{"formula": "gas-phase dissociative electron attachment e⁻ + GeCl(NMe2) → Ge(NMe2)⁻ + Cl", "xc": "r2SCAN-D4//ωB97X-D3(BJ)", "remark": "not checked against measurements; a ground state's spin is unsure", "thermochemical threshold energy at 0 K [eV]": 3.77}
{"formula": "InGaZnO4 (amorphous)", "case": "O atom (bonded to 3 In and 1 Ga; to 2 In and 1 Ga without the defect; 2.97 Å from the defect) at interstitial H (charge -1; as H on metal; nearest metals Ga at 1.6 Å, In at 2.1 Å, In at 2.7 Å, Zn at 3.3 Å and In at 3.4 Å)", "xc": "LAK on r2SCAN geometries", "remark": "such values missed their lab check; a learned potential made the glass; usually not the lowest form at this charge", "quadrupole coupling C_Q of ¹⁷O [MHz]": 3.11}
{"formula": "F occupying the oxygen site in amorphous 1:1:4 In-Ga-Zn oxide", "case": "site: O, original coordination: 2 Ga (1.85, 1.85 Å) + 1 Zn (1.92 Å), Fermi level: CBM, reference states: ½F2 and ½O2", "xc": "DD-PBE0", "remark": "a learned potential made the glass; not checked against measurements; one site in one model", "formation energy (charge +1) [eV]": 0.08}
{"formula": "CrCp2 adsorbed on α-cristobalite SiO2(101) with 4.9 single silanols per nm²", "case": "molecular adsorption, coverage 0.61 nm⁻²", "xc": "r2SCAN+rVV10", "shortest nonbonded distance from adsorbate Cr to surface H [Å]": 2.71, "largest change in Cr-C bond length on adsorption [Å]": -0.055, "largest change in C-C bond length on adsorption [Å]": 0.015}
{"formula": "solid W(C20H30Si)H2 (C20H30Si has SMILES Cc1c(C)c(C)[c-]([Si](C)(C)[c-]2c(C)c(C)c(C)c2C)c1C)", "case": "molecular crystal, space group P-1, 4 formula units per primitive cell", "xc": "PBE0-D4//rev-vdW-DF2", "remark": "the same calculation in rev-vdW-DF2 missed its lab check on differences between like compounds", "static sublimation energy (no vibrations) [kJ/mol]": 116.4, "sublimation enthalpy at 298 K (estimated as the static energy minus 2RT) [kJ/mol]": 111.4, "D4 dispersion part of the static sublimation energy [kJ/mol]": 130.1}
{"formula": "[Ag(H2O)5]⁺(aq) + SO4²⁻(aq) ⇌ [Ag(SO4)(H2O)3]⁻(aq) + 2 H2O", "case": "ligand, in any protonation state: sulfate", "xc": "r2SCAN-D4/SMD//B3LYP-D4 with no outer waters", "remark": "the same calculation in ωB97M-V/SMD missed its lab check; the method's mean absolute error on like measurements is 8.8 log units; a structure keeps a stray imaginary mode", "log10 of the binding constant at 25 °C": 7.4}
{"formula": "Pca2_1 ZrO2(001) ferroelectric capacitor with Co-terminated CoSi2(001) electrodes under short-circuit boundary conditions", "case": "8 cation planes thick, fluorite-type CoSi2 strained to fit the film, abrupt single-domain model, polarization counted from cubic fluorite, planes counted from the interface that the polarization points away from", "xc": "r2SCAN+rVV10", "remark": "not checked against measurements", "density of states at the Fermi level in cation plane 7 [per eV per cation]": 0.0051, "density of states at the Fermi level in cation plane 8 [per eV per cation]": 0.068}
{"formula": "gas-phase reaction MgCl(NHMe) → MgCl + NHMe", "xc": "a collision-limit estimate on ωB97M-V//PBE0-D3(BJ)", "remark": "not checked against measurements", "log10 of an upper bound on the high-pressure rate constant in s⁻¹ (200 °C)": -16.5, "log10 of an upper bound on the high-pressure rate constant in s⁻¹ (300 °C)": -10.5, "log10 of an upper bound on the high-pressure rate constant in s⁻¹ (400 °C)": -6.3}
{"formula": "gas-phase abstraction Al(CH3CH(CH3)O)(CH3)2 + OH → Al(CH3CH(CH2)O)(CH3)2 + H2O", "xc": "ωB97X-D3(BJ)", "activation entropy at 298 K and 1 bar (from separated reactants, doublet path) [J/(mol K)]": -176.4, "zero-point contribution to the activation enthalpy (from separated reactants, doublet path) [kJ/mol]": -3.8}
{"formula": "amorphous SiBCN with 8 at.% H (Si28B24N54C8H10 model)", "case": "one triplet O2 molecule", "xc": "transition-state theory on rev-vdW-DF2 on r2SCAN+rVV10 geometries", "remark": "not checked against measurements; the glass is a bond-switching model; the search can miss sites where the gas takes an electron or reacts; may hold only below about 10^5 Pa; for the intact gas, which may also react with the glass; may be too low, as a cell with no path isn't counted; uncertain by an order of magnitude or more; a real film may be far more permeable; in some cells another electronic state may be lower, or the gas reacts beyond the saddle, or counted from a lower form of the glass, or the gas is partly an ion, which semilocal DFT favours, or some of the gas's spin passes to the glass", "log10 of the permeability in mol/(m s Pa) (dilute gas, 25 °C, median over 4 cells)": -35.7}
{"formula": "T-phase (P42/nmc) ZrO2 (110) film with 6 layers of metal ions and vacuum on both sides", "case": "indices based on a 3.6 × 3.6 × 5.2 Å unit cell, 1×2 supercell, no adsorbates, symmetry imposed", "xc": "one-shot HSE06 on r2SCAN+rVV10 orbitals and geometries", "remark": "not checked against measurements; keeps its phase only while its symmetry is held; the k-mesh can miss a band edge", "ionisation energy (mean of both faces) [eV]": 8.74, "electron affinity (mean of both faces) [eV]": 3.47, "calculated band gap (counting any surface states) [eV]": 5.27}
{"formula": "the gas-phase reaction P(OSiMe3)3 → P(OSiMe3)2 + OSiMe3", "xc": "a collision-limit estimate on r2SCAN-D4//PBE0-D3(BJ)", "remark": "not checked against measurements", "log10 of an upper bound on the high-pressure rate constant in s⁻¹ (200 °C)": -26.2, "log10 of an upper bound on the high-pressure rate constant in s⁻¹ (300 °C)": -17.9, "log10 of an upper bound on the high-pressure rate constant in s⁻¹ (400 °C)": -12.1}
{"formula": "ion-pair production in the gas phase (e + CH2F → CH2⁺ + F⁻ + e)", "xc": "r2SCAN-D4//ωB97X-D3(BJ)", "remark": "not checked against measurements", "thermochemical threshold energy at 0 K [eV]": 12.40}
{"formula": "Si(nPr)(OMe)3 adsorbed on Si(100)-(2×1), with one Cl on each dimer atom", "case": "molecular adsorption, coverage 0.42 nm⁻²", "xc": "ωB97M-V//r2SCAN+rVV10", "remark": "not checked against measurements", "adsorption energy (negative if bound) [eV]": -0.55}
{"formula": "clean Cu(111)", "case": "reaction B2H6 → H* + B2H5* (dissociative adsorption), 0.88 nm² simulation cell", "xc": "rev-vdW-DF2//r2SCAN+rVV10", "remark": "r2SCAN+rVV10 missed its lab check on barriers", "activation barrier (from the adsorbed state) [eV]": 0.48, "transition-state energy (relative to the separated reactants) [eV]": 0.37, "reverse barrier [eV]": 0.60, "overall barrier (largest rise from any state to a later one) [eV]": 0.48}
{"formula": "clean Mo(110)", "case": "reaction toluidine → C7H8N* + H* (by N-H scission; toluidine = p-toluidine), at a gas pressure of 10 Pa, in a 1.12 nm² simulation cell", "xc": "transition-state theory on optB88-vdW//r2SCAN+rVV10", "remark": "r2SCAN+rVV10 missed its lab check on sticking probabilities; assumes that the H is carried off; with estimated vibrations", "log10 of the net rate per site in s⁻¹, ignoring competing reactions (150 °C)": 3.4, "log10 of the net rate per site in s⁻¹, ignoring competing reactions (250 °C)": 4.3, "log10 of the net rate per site in s⁻¹, ignoring competing reactions (350 °C)": 4.3, "log10 of the net rate per site in s⁻¹, ignoring competing reactions (450 °C)": 4.3}